Calculated properties

## the gas-phase protolysis Ti(CH3CH(CH3)O)4 + HI → Ti(CH3CH(CH3)O)3I + CH3CH(CH3)OH
ωB97M-V//ωB97X-D3(BJ) results
remark: this method missed its lab check on transition metals' reaction enthalpies
molar reaction enthalpy ΔrH at T = 298 K: -19.4 kJ/mol
ΔGr at 1 bar and 100 °C: -32.2 kJ/mol
ΔGr at 1 bar and 200 °C: -36.2 kJ/mol
ΔGr at 1 bar and 300 °C: -40.1 kJ/mol
ΔGr at 1 bar and 400 °C: -44.0 kJ/mol

## gas-phase oxygen transfer Ir(C2H4)(acac) + N2O → IrO(C2H4)(acac) + N2, acac: acetylacetonate
r2SCAN-D4//ωB97X-D3(BJ) results
remark: the same calculation in ωB97M-V missed its lab check on transition metals' reaction enthalpies; strong spin-orbit coupling is left out
molar reaction enthalpy ΔrH at T = 298 K: -270.2 kJ/mol

## gas-phase ligand exchange NbH3Cp2 + AlCl3 → NbH2Cp2Cl + AlHCl2
r2SCAN-D4//ωB97X-D3(BJ) results
remark: not checked against measurements
molar reaction enthalpy ΔrH at T = 298 K: 69.1 kJ/mol

## the gas-phase protolysis TiHBr3 + H2 → TiH2Br2 + HBr
PBE0-D3(BJ)//ωB97X-D3(BJ) results
remark: the same calculation in ωB97M-V missed its lab check on transition metals' reaction enthalpies
molar reaction enthalpy ΔrH at T = 298 K: 187.9 kJ/mol

## WCl5 + GeH4 → WHCl4 + GeH3Cl (gas-phase ligand exchange)
CCSD(T)//ωB97X-D3(BJ) results
remark: not checked against measurements; strong spin-orbit coupling is left out
molar reaction enthalpy ΔrH at T = 298 K: 20.5 kJ/mol

## gas-phase ligand exchange Rh(CH2CHCH2)3 + Al(N(CH3)2)3 → Rh(CH2CHCH2)2(N(CH3)2) + Al(CH2CHCH2)(N(CH3)2)2
PW6B95-D3(BJ)//ωB97X-D3(BJ) results
remark: not checked against measurements
molar reaction enthalpy ΔrH at T = 298 K: 151.3 kJ/mol

## MoOCl4 + Ga(CH3)3 → MoO(CH3)Cl3 + Ga(CH3)2Cl (gas-phase ligand exchange)
r2SCAN-D4//ωB97X-D3(BJ) results
remark: not checked against measurements
molar reaction enthalpy ΔrH at T = 298 K: -53.4 kJ/mol

## insertion channel of the gas-phase GeH2 + MoOCl4 reaction leading to MoO(GeH2Cl)Cl3
ωB97M-V//ωB97X-D3(BJ) results
remark: this method missed its lab check on transition metals' reaction enthalpies
molar reaction enthalpy ΔrH at T = 298 K: -222.2 kJ/mol
ΔGr at 1 bar and 100 °C: -168.0 kJ/mol
ΔGr at 1 bar and 200 °C: -152.9 kJ/mol
ΔGr at 1 bar and 300 °C: -137.7 kJ/mol
ΔGr at 1 bar and 400 °C: -122.7 kJ/mol

## vapor-phase conversion of Ni(CH2CHCH2)2 and SiH3N(CH3)2 into Ni(CH2CHCH2)(N(CH3)2) and SiH3CH2CHCH2 via exchange of ligands
PBE0-D3(BJ)//ωB97X-D3(BJ) (ωB97X-V for some structures) results
remark: not checked against measurements
molar reaction enthalpy ΔrH at T = 298 K: 109.5 kJ/mol

## gas-phase reaction VOCl3 + (CH3)2NNH2 → VO(CH3N(CH3)NH)Cl2 + HCl
PW6B95-D3(BJ)//ωB97X-D3(BJ) results
remark: the same calculation in ωB97M-V missed its lab check on transition metals' reaction enthalpies
molar reaction enthalpy ΔrH at T = 298 K: -34.6 kJ/mol

## gas-phase abstraction Al(CH3CH(CH3)O)(CH3)2 + F → Al(CH3CH(CH3)O)(CH2)(CH3) + HF
CCSD(T)//ωB97X-D3(BJ) results
molar reaction enthalpy ΔrH at T = 298 K: -154.4 kJ/mol

## Ru(CH3)F4 + Al(CH3)3 → Ru(CH3)2F3 + Al(CH3)2F (gas-phase ligand exchange)
ωB97M-V//ωB97X-D3(BJ) results
remark: not checked against measurements
molar reaction enthalpy ΔrH at T = 298 K: -141.0 kJ/mol
ΔGr at 1 bar and 100 °C: -144.5 kJ/mol
ΔGr at 1 bar and 200 °C: -145.5 kJ/mol
ΔGr at 1 bar and 300 °C: -146.6 kJ/mol
ΔGr at 1 bar and 400 °C: -147.7 kJ/mol

## SiF4 + SiH2I2 → SiF3I + SiH2FI (gas-phase ligand exchange)
PBE0-D3(BJ)//ωB97X-D3(BJ) results
remark: not checked against measurements
molar reaction enthalpy ΔrH at T = 298 K: 28.7 kJ/mol

## gas-phase protolysis Cu(P(CH3)3)(acac) + HCOOH → Cu(P(CH3)3)(HCOO) + Hacac, Hacac: acetylacetone (enol), acac: acetylacetonate
PW6B95-D3(BJ)//ωB97X-D3(BJ) results
remark: the same calculation in ωB97M-V missed its lab check on transition metals' reaction enthalpies
molar reaction enthalpy ΔrH at T = 298 K: 5.6 kJ/mol

## protolysis reaction IrCl3(g) + HN(CH3)2(g) → Ir(N(CH3)2)Cl2(g) + HCl(g)
r2SCAN-D4//ωB97X-D3(BJ) results
remark: the same calculation in ωB97M-V missed its lab check on transition metals' reaction enthalpies; strong spin-orbit coupling is left out
molar reaction enthalpy ΔrH at T = 298 K: -61.1 kJ/mol

## CoCl2 + Si2H6 → CoHCl + SiH3SiH2Cl (gas-phase ligand exchange)
r2SCAN-D4//ωB97X-D3(BJ) results
remark: not checked against measurements
molar reaction enthalpy ΔrH at T = 298 K: 81.8 kJ/mol